Calculated properties

| compound | space group | case | method | remark | result |
|---|---|---|---|---|---|
| GaSb (F-43m) with Si on 1.56% of the Ga sites (2.7×10²⁰ cm⁻³) | - | periodic array of neutral dopants, at the undoped r2SCAN+rVV10 lattice, no spin-orbit coupling | LAK on r2SCAN geometries | not checked against measurements | shift on doping of the lowest level into which the conduction band edge splits -0.116 eV; spectral weight of the lowest level into which the conduction band edge splits 61 %; shift on doping of the second-lowest level into which the conduction band edge splits 0.050 eV; spectral weight of the second-lowest level into which the conduction band edge splits 35 % |
| amorphous In-Ga-Zn oxide (In:Ga:Zn = 3:1:1) | - | In atom (bonded to 6 O; 3.74 Å from the defect) at an O vacancy with one H 3.6 Å away (charge -1; as H on metal; the missing O was bonded to 3 In; the metals nearest to the vacant site are Ga at 1.7 Å, In at 1.7 Å, In at 2.3 Å, In at 3.1 Å and In at 3.1 Å) | LAK on r2SCAN geometries | such values missed their lab check, which had only other elements; a learned potential made the glass; it may ionize in a larger cell; metals trap two of the electrons, and in HSE06 such forms are almost never as stable as charge +1 | quadrupole coupling C_Q of ¹¹⁵In -213 MHz |
| reaction Ni(EtCp)2* → Ni(EtCp)* + (EtCp)* on Al/Ni-terminated NiAl(110) precovered with 1.8 CH3CH(CH2)CH3 per nm² | - | slab area 1.64 × 10⁻¹⁴ cm² per cell | harmonic transition-state theory on rev-vdW-DF2 | this method missed its lab check on clean surfaces' barriers; DFT didn't follow the whole path; may be too fast, as any rise to the separated fragments isn't counted | log10 of the forward rate constant in s⁻¹ (200 °C) 2.9; log10 of the forward rate constant in s⁻¹ (300 °C) 4.6; log10 of the forward rate constant in s⁻¹ (400 °C) 5.9; log10 of the reaction probability per collision from the gas (300 °C, if the layer doesn't block it) -4.9 |
| amorphous Ga-Zn mixed oxide with a molar Ga-to-Zn ratio of 2:1 | - | O atom (bonded to 2 Ga and 1 Zn at 1.83 to 2.14 Å), defect-free, melt-quenched sample 6 | HSE06 on r2SCAN geometries | such values missed their lab check; a learned potential made the glass; the sign means little, as η is near 1 | quadrupole coupling C_Q of ¹⁷O 3.75 MHz |
| surface step Si$_3$H$_8$* → SiH$_3$SiHSiH$_3$* + H* on the Ni termination of δ-Ni$_2$Si(100) (cell axes b < a < c) covered beforehand with 2.9 CH$_2$CHCH$_2$ per nm² | - | slab area 1.05 × 10⁻¹⁴ cm² per cell | harmonic transition-state theory on rev-vdW-DF2 | this method missed its lab check on clean surfaces' barriers; the layer rearranges into a higher form than its reference, and a lower one may exist; an adsorbate has partly split; it may split as it lands | log10 of the forward rate constant in s⁻¹ (200 °C) 11.0; log10 of the forward rate constant in s⁻¹ (300 °C) 11.4; log10 of the forward rate constant in s⁻¹ (400 °C) 11.7 |
| aqueous conversion of [MoO(C3H2O4)(H2O)3] (distorted octahedral, singlet, ligand bound by 2 carboxyl O) to [MoO(C3H2O4)(H2O)2] (square pyramidal, singlet, ligand bound by 2 carboxyl O) | - | balanced by liquid water; ligand, in any protonation state: malonate | r2SCAN-D4/SMD//B3LYP-D4 with no outer waters | not checked against measurements | standard Gibbs energy change at 25 °C 5.4 kJ/mol |
| individual bismuth adatom on the surface of monolayer 1T-SnS$_2$ | - | - | r2SCAN+rVV10 | may depend on the cell and k-mesh | distance to the nearest S atom (at its lowest site) 2.67 Å; height above the clean surface's outermost atom (at its lowest site) 0.85 Å; Bader charge (at its lowest site) 1.01 e; magnitude of its Hirshfeld spin moment (at its lowest site) 0.00 μB |
| aqueous oxidation of the Si-H bond of SiH(CH3)2-H (a cluster model of hydrogen-rich SiC or SiCO) by HO2⁻ | - | etchant conc. 1 M, single-step oxidation, 3 added explicit H₂O | LC-ωPBE-D3(BJ)/SMD//B3LYP-D4 | this method missed its lab check; the change with temperature is unreliable | log10 of the Eyring rate per bond in s⁻¹ (80 °C, 1 mol/L of etchant) -5.1 |
| otherwise H-saturated Si(110) surface | - | band of the Ge-Si stretch of SiH3 bonded to Ge (one mode per cell) at the reacting site before the step SiH3* → SiH* + H2(g) (at two bonded surface atoms (Ge-SiH3 and Ge-H)), computational cell 1.3 nm² in area | GGA-PBEsol | - | mean length of the stretching bonds 2.391 Å |
| hydroxylated (0001) slab of hexagonal La$_2$O$_3$ (OH coverage: 10.0 nm⁻²) | - | Al atom (in AlCl; bonded to Cl, and to 3 O of the surface) of the adsorbed product of the step O-H* + O-AlMeCl* → (O)2AlCl* + CH4 (earlier: AlMe2Cl monomer binds at O-H and loses Me as CH4), 0.83 nm⁻² coverage | HSE06 ΔSCF on r2SCAN+rVV10 geometries | its lab check passed, but had no case like this; one of several forms of this termination; the surface is metastable, as it has a lower form; its calibration, in a metal, may not carry over; the product may have lower forms; a little less sure, as it converged slowly | core-level Al 2p3/2 binding energy (from the vacuum level of the adsorbate-free surface, calibrated to one measured line) 76.62 eV |
| TiBr$_4$ on Si-terminated C54 TiSi$_2$(111) with 17.6 preadsorbed H atoms per nm² | - | slab area 1.36 × 10⁻¹⁴ cm² per cell | rev-vdW-DF2 | the surface itself rearranges; an adsorbed state may be short-lived; the layer has a lower arrangement that the search missed; the search may have missed a lower arrangement of the layer; may include a further rebuilding of the surface | longest Ti-Br bond length within the adsorbate 2.36 Å |
| amorphous Si$_2$N$_2$O terminated with 1.7 NH$_2$, 3.4 OH and 3.4 NH groups per nm² | - | etch step (*NH)(*O)SiF2 + HCl(g) → (*NH)SiClF2 + *OH (HCl breaking the Si-O back bond; once the site has reacted with 1 HF), at the Si coordinated before reaction to two F (1.58, 1.60 Å), one O (1.62 Å) and one N (1.68 Å), the 1.62 Å bond breaking, 1.18 nm² cell | r2SCAN+rVV10 | this method missed its lab check on barriers; a higher saddle may lie on the way; its edge-sharing tetrahedra may be unusually reactive; one patch of a glass that a learned potential made; one site of one small amorphous model; the saddle covers only a later part of the step; the saddle covers only part of the step; the surface is metastable, as it has a lower form | reverse barrier 0.91 eV |
| formation of neutral [Ag(C$_2$H$_7$NO)(OH)] and H⁺ from the [Ag(C$_2$H$_7$NO)(H$_2$O)]⁺ cation in water | - | ligand, in any protonation state: ethanolamine | ωB97M-V/SMD//B3LYP-D4 with no outer waters and a literature proton hydration energy | this method missed its lab check; the method's mean absolute error on like measurements is 4.1 log units | pKa at 25 °C 10.3; standard Gibbs energy of reaction at 25 °C 58.9 kJ/mol |
| beta-Si3N4 | P63/m | interstitial O next to interstitial O, net spin 0 μB at charge -2 and 1 μB at charge -3, in a metastable form at charge -2 | r²SCAN | a lower electronic state was found; one charge is never the lowest (negative U); the pair isn't bound at some charges; from an extrapolated curve; such values missed their lab check | relaxation energy (charge -3, from the geometry of charge -2) 3.71 eV; Huang Rhys factor (charge -3, from the geometry of charge -2) 92 |
| Si vacancy defect near the (111) Si/Si$_3$N$_4$ interface | - | depth 4.6 Å in Si (interface 1), site coordinated by 4 Si | HSE06 | one site in one model; a nearby site is lower; a lower state of another sort isn't counted; this method missed its lab check | effective correlation energy U (charge +1) 0.34 eV; effective correlation energy U (charge 0) 0.78 eV |
| reaction RuH(a) → Ru(a) + H(a) on RuAl(110) with a mixed Al/Ru termination | - | - | optB88-vdW//rev-vdW-DF2 | this method puts whole depositions too far uphill | reaction energy (each species adsorbed separately) -0.34 eV |